First-principles data

- [Sn(HPO4)(OH)4(H2O)]²⁻ dissolved in water, octahedral, singlet, ligand bound by 1 phosphoryl O, protonated at phosphoryl O; ligand, in any protonation state: phosphate: B3LYP-D4/C-PCM with 12 explicit outer waters average distance from tin to the bound phosphoryl oxygen 2.135 Å, average Sn–OH bond length 2.058 Å, average Sn–OH₂ bond length 2.216 Å, total number of HBs donated to the outer solvating waters 2, number of H-bonds accepted from outer-shell waters 10
- [Sn(H2PO4)(H2O)4]+ (solvent: water), roughly square pyramidal, singlet, ligand bound by 1 phosphoryl O, protonated at phosphoryl O ×2; ligand, in any protonation state: phosphate: B3LYP-D4/C-PCM with 12 explicit outer waters average distance from tin to the bound phosphoryl oxygen 2.160 Å, average Sn–OH₂ bond length 2.589 Å, total number of HBs donated to the outer solvating waters 8, number of H-bonds accepted from outer-shell waters 5